Simulation summary

Formula & Symmetry & Theory & Formation energy [eV/atom] & experimental value \\
\hline
monoclinic Cs$_2$NiCrCl$_6$ & C2/m, #12 & r2SCAN+U & -1.69 & - \\
orthorhombic Na$_2$FePo$_2$ & Ibam, #72 & r2SCAN+rVV10 & -0.49 & - \\
rhombohedral Y$_2$ScB$_4$N & R3m, #160 & DFT (r2SCAN) & -0.99 & - \\
orthorhombic scandium oxide chloride (ScOCl) & Pmmn, #59 & DFT (r2SCAN) & -3.27 & formation enthalpy = -957.3 kJ/mol (298 K) \\